First-principles data

## ordered Sn₀.₇₅Ge₀.₂₅Te (space group P3m1)
vdW-DF3-opt2 results
density of states within about 0.4 eV of the Fermi level: 0.155 states/eV per atom
energy of mixing from GeTe and SnTe in the P3m1 structure: 5.145 meV/atom

## ordered ScSe₀.₅Te₀.₅ (space group C2/m)
LDA results
density of states within about 0.4 eV of the Fermi level: 0.616 states/eV per atom

## L12 CrPd₃, -1.5% uniaxial strain parallel to [001]
HSE06 results
density of states within about 0.4 eV of the Fermi level: 0.774 states/eV per atom
spin polarisation near the Fermi level: -14.44 %
largest spin moment on one atom: 3.820 μB

## ZrNb2WS8 (space group P3m1)
r2SCAN+D3(BJ) results
remark: doubtful: two programs disagree under rVV10
density of states within about 0.4 eV of the Fermi level: 0.420 states/eV per atom

## Cr1 Rh2 Sn1 (space group I4/mmm)
HSE06 results
density of states within about 0.4 eV of the Fermi level: 0.313 states/eV per atom
largest spin moment on one atom: 3.503 μB

## Ge3 Pb2 Si1 Sn4 (space group R3m)
PBEsol results
density of states within about 0.4 eV of the Fermi level: 0.197 states/eV per atom

## SrEuAu2P2 (space group Imm2), on the lattice of SrCaAu2P2
PBEsol results
density of states within about 0.4 eV of the Fermi level: 1.267 states/eV per atom
spin polarisation near the Fermi level: 87.89 %
largest spin moment on one atom: 6.799 μB

## MoW2Ru3Ni6 (space group C2/m)
BLYP results
density of states within about 0.4 eV of the Fermi level: 0.833 states/eV per atom